| crystal | symmetry | case | method | DOS near EF (about ±0.2 eV) [states/eV per atom] |
|---|---|---|---|---|
| NbSTe | P3m1 | on the lattice of VSTe | N12 | 0.807 |